AcH₂At in P3̄m1, No. 164 by r2SCAN+rVV10 -> V_zz at the Ac nucleus 9.99 ×10²¹ V/m², EFG asymmetry parameter η at the Ac site 0.00, V_zz at the At nucleus 19.8 ×10²¹ V/m², EFG asymmetry parameter η at the At site 0.00
GeCl2·2H2O in P21/c by r2SCAN+rVV10 -> V_zz at the Ge nucleus -12.6 ×10²¹ V/m², EFG asymmetry parameter η at the Ge site 0.66, Ge quadrupolar coupling constant C_Q (absolute value) 59.7 MHz, position of the highest-frequency peak in the germanium NQR spectrum 9.58 MHz
Eu2(CN2)F2 in P-3m1 by DFT-r2SCAN -> V_zz at the N nucleus 1.43 ×10²¹ V/m², EFG asymmetry parameter η at the N site 0.00, N quadrupolar coupling constant C_Q (absolute value) 0.707 MHz, position of the highest-frequency peak in the nitrogen NQR spectrum 0.530 MHz, V_zz at the F nucleus -0.052 ×10²¹ V/m², EFG asymmetry parameter η at the F site 0.00
CoBaF₅ in C2/m, No. 12 by r2SCAN+U -> V_zz at the Ba nucleus -5.90 ×10²¹ V/m², EFG asymmetry parameter η at the Ba site 0.53, Ba quadrupolar coupling constant C_Q (absolute value) 33.7 MHz, position of the highest-frequency peak in the barium NQR spectrum 17.6 MHz, V_zz at the Co nucleus 14.4 ×10²¹ V/m², EFG asymmetry parameter η at the Co site 0.58